Q: What does scalar-relativistic ωB97M-V give for an isolated neutral Te–Te atom pair (lowest-energy state found, classical scattering from the repulsive branch, as a function of c.m. collision energy) (remark: not checked against measurements)?
A: The elastic momentum-transfer cross section Q_m at 100 eV is 5.95 Å², the elastic momentum-transfer cross section Q_m at 300 eV is 3.79 Å², the elastic momentum-transfer cross section Q_m at 1000 eV is 2.15 Å² and the elastic momentum-transfer cross section Q_m at 3000 eV is 1.14 Å².

Task: estimate the scalar-relativistic LDA result for an isolated neutral O–Re atom pair (lowest-energy state found, classical scattering from the repulsive branch, as a function of c.m. collision energy) (remark: not checked against measurements).
Answer: elastic momentum-transfer cross section Q_m at 100 eV 2.68 Å², elastic momentum-transfer cross section Q_m at 300 eV 1.71 Å², elastic momentum-transfer cross section Q_m at 1000 eV 0.919 Å² and elastic momentum-transfer cross section Q_m at 3000 eV 0.449 Å²

Q: What does scalar-relativistic CCSD(T) give for an isolated pair of neutral La atoms (lowest electronic state found, classical scattering by the repulsive part of the potential, by centre-of-mass energy) (remark: not checked against measurements; less sure, as one determinant describes the pair poorly)?
A: The elastic momentum-transfer cross section Q_m at 100 eV is 6.62 Å² and the elastic momentum-transfer cross section Q_m at 300 eV is 4.09 Å².

Task: estimate the scalar-relativistic r²SCAN result for an isolated neutral Xe–W atom pair (lowest-energy state found, classical scattering from the repulsive branch, as a function of c.m. collision energy) (remark: not checked against measurements).
Answer: elastic momentum-transfer cross section Q_m at 100 eV 5.99 Å², elastic momentum-transfer cross section Q_m at 300 eV 3.82 Å², elastic momentum-transfer cross section Q_m at 1000 eV 2.16 Å² and elastic momentum-transfer cross section Q_m at 3000 eV 1.21 Å²

Task: estimate the scalar-relativistic LDA result for an isolated neutral Pt–Au atom pair (lowest-energy state found, classical scattering from the repulsive branch, as a function of c.m. collision energy) (remark: not checked against measurements).
Answer: elastic momentum-transfer cross section Q_m at 100 eV 5.70 Å², elastic momentum-transfer cross section Q_m at 300 eV 3.84 Å², elastic momentum-transfer cross section Q_m at 1000 eV 2.30 Å² and elastic momentum-transfer cross section Q_m at 3000 eV 1.35 Å²

Q: What does scalar-relativistic Hartree-Fock give for an isolated neutral He–Zn atom pair (lowest-energy state found, classical scattering from the repulsive branch, as a function of c.m. collision energy) (remark: not checked against measurements)?
A: The elastic momentum-transfer cross section Q_m at 100 eV is 1.26 Å², the elastic momentum-transfer cross section Q_m at 300 eV is 0.582 Å², the elastic momentum-transfer cross section Q_m at 1000 eV is 0.229 Å² and the elastic momentum-transfer cross section Q_m at 3000 eV is 0.0830 Å².

Q: What does scalar-relativistic MP2 give for an isolated neutral Ni–Br atom pair (lowest-energy state found, classical scattering from the repulsive branch, as a function of c.m. collision energy) (remark: not checked against measurements)?
A: The elastic momentum-transfer cross section Q_m at 100 eV is 3.60 Å², the elastic momentum-transfer cross section Q_m at 300 eV is 2.32 Å² and the elastic momentum-transfer cross section Q_m at 1000 eV is 1.30 Å².

Q: What does scalar-relativistic MP2 give for an isolated pair of neutral Ar and Rb atoms (lowest electronic state found, classical scattering by the repulsive part of the potential, by centre-of-mass energy) (remark: not checked against measurements)?
A: The elastic momentum-transfer cross section Q_m at 100 eV is 4.56 Å², the elastic momentum-transfer cross section Q_m at 300 eV is 2.55 Å² and the elastic momentum-transfer cross section Q_m at 1000 eV is 1.20 Å².

Task: estimate the scalar-relativistic ωB97M-V result for an isolated neutral Be–Sc atom pair (lowest-energy state found, classical scattering from the repulsive branch, as a function of c.m. collision energy) (remark: not checked against measurements).
Answer: elastic momentum-transfer cross section Q_m at 100 eV 1.85 Å², elastic momentum-transfer cross section Q_m at 300 eV 0.916 Å², elastic momentum-transfer cross section Q_m at 1000 eV 0.357 Å² and elastic momentum-transfer cross section Q_m at 3000 eV 0.131 Å²

Q: What does scalar-relativistic LDA give for an isolated pair of neutral Zn and Kr atoms (lowest electronic state found, classical scattering by the repulsive part of the potential, by centre-of-mass energy) (remark: not checked against measurements)?
A: The elastic momentum-transfer cross section Q_m at 100 eV is 3.93 Å², the elastic momentum-transfer cross section Q_m at 300 eV is 2.42 Å², the elastic momentum-transfer cross section Q_m at 1000 eV is 1.36 Å² and the elastic momentum-transfer cross section Q_m at 3000 eV is 0.706 Å².

Q: What does scalar-relativistic LDA give for an isolated neutral Nb–W atom pair (lowest-energy state found, classical scattering from the repulsive branch, as a function of c.m. collision energy) (remark: not checked against measurements)?
A: The elastic momentum-transfer cross section Q_m at 100 eV is 4.58 Å², the elastic momentum-transfer cross section Q_m at 300 eV is 3.16 Å², the elastic momentum-transfer cross section Q_m at 1000 eV is 1.88 Å² and the elastic momentum-transfer cross section Q_m at 3000 eV is 1.06 Å².

Q: What does scalar-relativistic CCSD(T) give for an isolated neutral Li–B atom pair (lowest-energy state found, classical scattering from the repulsive branch, as a function of c.m. collision energy) (remark: not checked against measurements)?
A: The elastic momentum-transfer cross section Q_m at 100 eV is 0.730 Å², the elastic momentum-transfer cross section Q_m at 300 eV is 0.303 Å², the elastic momentum-transfer cross section Q_m at 1000 eV is 0.0867 Å² and the elastic momentum-transfer cross section Q_m at 3000 eV is 0.0209 Å².

Task: estimate the scalar-relativistic LDA result for an isolated neutral Si–Zn atom pair (lowest-energy state found, classical scattering from the repulsive branch, as a function of c.m. collision energy) (remark: not checked against measurements).
Answer: elastic momentum-transfer cross section Q_m at 100 eV 2.96 Å², elastic momentum-transfer cross section Q_m at 300 eV 1.77 Å², elastic momentum-transfer cross section Q_m at 1000 eV 0.895 Å² and elastic momentum-transfer cross section Q_m at 3000 eV 0.416 Å²

Q: What does scalar-relativistic MP2 give for an isolated pair of neutral H and B atoms (lowest electronic state found, classical scattering by the repulsive part of the potential, by centre-of-mass energy) (remark: not checked against measurements)?
A: The elastic momentum-transfer cross section Q_m at 100 eV is 0.352 Å², the elastic momentum-transfer cross section Q_m at 300 eV is 0.108 Å² and the elastic momentum-transfer cross section Q_m at 1000 eV is 0.0223 Å².

Q: What does scalar-relativistic LDA give for an isolated neutral F–Co atom pair (lowest-energy state found, classical scattering from the repulsive branch, as a function of c.m. collision energy) (remark: not checked against measurements)?
A: The elastic momentum-transfer cross section Q_m at 100 eV is 2.16 Å², the elastic momentum-transfer cross section Q_m at 300 eV is 1.25 Å², the elastic momentum-transfer cross section Q_m at 1000 eV is 0.622 Å² and the elastic momentum-transfer cross section Q_m at 3000 eV is 0.283 Å².

Q: What does scalar-relativistic PBE0 give for an isolated neutral Mn–Au atom pair (lowest-energy state found, classical scattering from the repulsive branch, as a function of c.m. collision energy) (remark: not checked against measurements)?
A: The elastic momentum-transfer cross section Q_m at 100 eV is 4.42 Å², the elastic momentum-transfer cross section Q_m at 300 eV is 2.78 Å², the elastic momentum-transfer cross section Q_m at 1000 eV is 1.59 Å² and the elastic momentum-transfer cross section Q_m at 3000 eV is 0.881 Å².

Q: What does scalar-relativistic PBE0 give for an isolated neutral Cr–Mo atom pair (lowest-energy state found, classical scattering from the repulsive branch, as a function of c.m. collision energy) (remark: not checked against measurements)?
A: The elastic momentum-transfer cross section Q_m at 100 eV is 3.49 Å², the elastic momentum-transfer cross section Q_m at 300 eV is 2.31 Å², the elastic momentum-transfer cross section Q_m at 1000 eV is 1.34 Å² and the elastic momentum-transfer cross section Q_m at 3000 eV is 0.692 Å².

Q: What does scalar-relativistic ωB97M-V give for an isolated neutral Co–Xe atom pair (lowest-energy state found, classical scattering from the repulsive branch, as a function of c.m. collision energy) (remark: not checked against measurements)?
A: The elastic momentum-transfer cross section Q_m at 100 eV is 4.41 Å², the elastic momentum-transfer cross section Q_m at 300 eV is 2.79 Å², the elastic momentum-transfer cross section Q_m at 1000 eV is 1.54 Å² and the elastic momentum-transfer cross section Q_m at 3000 eV is 0.811 Å².

Q: What does scalar-relativistic r²SCAN give for an isolated neutral Br–Au atom pair (lowest-energy state found, classical scattering from the repulsive branch, as a function of c.m. collision energy) (remark: not checked against measurements)?
A: The elastic momentum-transfer cross section Q_m at 100 eV is 4.91 Å², the elastic momentum-transfer cross section Q_m at 300 eV is 3.25 Å², the elastic momentum-transfer cross section Q_m at 1000 eV is 1.87 Å² and the elastic momentum-transfer cross section Q_m at 3000 eV is 1.03 Å².

Task: estimate the scalar-relativistic ωB97M-V result for an isolated neutral Hf–Ir atom pair (lowest-energy state found, classical scattering from the repulsive branch, as a function of c.m. collision energy) (remark: not checked against measurements).
Answer: elastic momentum-transfer cross section Q_m at 100 eV 5.02 Å², elastic momentum-transfer cross section Q_m at 300 eV 3.48 Å², elastic momentum-transfer cross section Q_m at 1000 eV 2.13 Å² and elastic momentum-transfer cross section Q_m at 3000 eV 1.27 Å²

Q: What does scalar-relativistic PBE0 give for an isolated neutral Se–Rh atom pair (lowest-energy state found, classical scattering from the repulsive branch, as a function of c.m. collision energy) (remark: not checked against measurements)?
A: The elastic momentum-transfer cross section Q_m at 100 eV is 4.41 Å², the elastic momentum-transfer cross section Q_m at 300 eV is 2.90 Å², the elastic momentum-transfer cross section Q_m at 1000 eV is 1.59 Å² and the elastic momentum-transfer cross section Q_m at 3000 eV is 0.837 Å².

Q: What does scalar-relativistic ωB97M-V give for an isolated neutral K–Re atom pair (lowest-energy state found, classical scattering from the repulsive branch, as a function of c.m. collision energy) (remark: not checked against measurements)?
A: The elastic momentum-transfer cross section Q_m at 100 eV is 4.27 Å², the elastic momentum-transfer cross section Q_m at 300 eV is 2.65 Å², the elastic momentum-transfer cross section Q_m at 1000 eV is 1.45 Å² and the elastic momentum-transfer cross section Q_m at 3000 eV is 0.752 Å².

Q: What does scalar-relativistic r²SCAN give for an isolated neutral Fe–Mo atom pair (lowest-energy state found, classical scattering from the repulsive branch, as a function of c.m. collision energy) (remark: not checked against measurements)?
A: The elastic momentum-transfer cross section Q_m at 100 eV is 3.54 Å², the elastic momentum-transfer cross section Q_m at 300 eV is 2.32 Å², the elastic momentum-transfer cross section Q_m at 1000 eV is 1.35 Å² and the elastic momentum-transfer cross section Q_m at 3000 eV is 0.715 Å².

Q: What does scalar-relativistic r²SCAN give for an isolated neutral Se–Se atom pair (lowest-energy state found, classical scattering from the repulsive branch, as a function of c.m. collision energy) (remark: not checked against measurements)?
A: The elastic momentum-transfer cross section Q_m at 100 eV is 4.18 Å², the elastic momentum-transfer cross section Q_m at 300 eV is 2.56 Å², the elastic momentum-transfer cross section Q_m at 1000 eV is 1.41 Å² and the elastic momentum-transfer cross section Q_m at 3000 eV is 0.737 Å².

Task: estimate the scalar-relativistic MP2 result for an isolated pair of neutral Na and Fe atoms (lowest electronic state found, classical scattering by the repulsive part of the potential, by centre-of-mass energy) (remark: not checked against measurements).
Answer: elastic momentum-transfer cross section Q_m at 100 eV 2.74 Å², elastic momentum-transfer cross section Q_m at 300 eV 1.52 Å², elastic momentum-transfer cross section Q_m at 1000 eV 0.704 Å² and elastic momentum-transfer cross section Q_m at 3000 eV 0.325 Å²

Q: What does scalar-relativistic PBE0 give for an isolated neutral V–Pb atom pair (lowest-energy state found, classical scattering from the repulsive branch, as a function of c.m. collision energy) (remark: not checked against measurements)?
A: The elastic momentum-transfer cross section Q_m at 100 eV is 4.92 Å², the elastic momentum-transfer cross section Q_m at 300 eV is 3.02 Å², the elastic momentum-transfer cross section Q_m at 1000 eV is 1.64 Å² and the elastic momentum-transfer cross section Q_m at 3000 eV is 0.882 Å².

Q: What does scalar-relativistic LDA give for an isolated neutral Nb–Hg atom pair (lowest-energy state found, classical scattering from the repulsive branch, as a function of c.m. collision energy) (remark: not checked against measurements)?
A: The elastic momentum-transfer cross section Q_m at 100 eV is 5.37 Å², the elastic momentum-transfer cross section Q_m at 300 eV is 3.48 Å², the elastic momentum-transfer cross section Q_m at 1000 eV is 2.03 Å² and the elastic momentum-transfer cross section Q_m at 3000 eV is 1.13 Å².

Task: estimate the scalar-relativistic MP2 result for an isolated neutral Rb–Tl atom pair (lowest-energy state found, classical scattering from the repulsive branch, as a function of c.m. collision energy) (remark: not checked against measurements).
Answer: elastic momentum-transfer cross section Q_m at 100 eV 5.58 Å², elastic momentum-transfer cross section Q_m at 300 eV 3.51 Å², elastic momentum-transfer cross section Q_m at 1000 eV 2.00 Å² and elastic momentum-transfer cross section Q_m at 3000 eV 1.09 Å²

Q: What does scalar-relativistic MP2 give for an isolated neutral Re–Pb atom pair (lowest-energy state found, classical scattering from the repulsive branch, as a function of c.m. collision energy) (remark: not checked against measurements; less sure, as one determinant describes the pair poorly)?
A: The elastic momentum-transfer cross section Q_m at 100 eV is 6.05 Å² and the elastic momentum-transfer cross section Q_m at 300 eV is 3.96 Å².

Task: estimate the scalar-relativistic PBE0 result for an isolated neutral Ba–Ir atom pair (lowest-energy state found, classical scattering from the repulsive branch, as a function of c.m. collision energy) (remark: not checked against measurements).
Answer: elastic momentum-transfer cross section Q_m at 100 eV 5.53 Å², elastic momentum-transfer cross section Q_m at 300 eV 3.78 Å², elastic momentum-transfer cross section Q_m at 1000 eV 2.25 Å² and elastic momentum-transfer cross section Q_m at 3000 eV 1.27 Å²

Q: What does scalar-relativistic LDA give for an isolated neutral Ca–Re atom pair (lowest-energy state found, classical scattering from the repulsive branch, as a function of c.m. collision energy) (remark: not checked against measurements)?
A: The elastic momentum-transfer cross section Q_m at 100 eV is 4.09 Å², the elastic momentum-transfer cross section Q_m at 300 eV is 2.61 Å², the elastic momentum-transfer cross section Q_m at 1000 eV is 1.46 Å² and the elastic momentum-transfer cross section Q_m at 3000 eV is 0.769 Å².

Q: What does scalar-relativistic PBE0 give for an isolated neutral Na–S atom pair (lowest-energy state found, classical scattering from the repulsive branch, as a function of c.m. collision energy) (remark: not checked against measurements)?
A: The elastic momentum-transfer cross section Q_m at 100 eV is 2.45 Å², the elastic momentum-transfer cross section Q_m at 300 eV is 1.36 Å², the elastic momentum-transfer cross section Q_m at 1000 eV is 0.621 Å² and the elastic momentum-transfer cross section Q_m at 3000 eV is 0.245 Å².